Simulation summary

Cl₆Cs₂LiTb (Fm3̄m) was studied in r2SCAN+rVV10, where its volume equals 28.1 A^3/atom.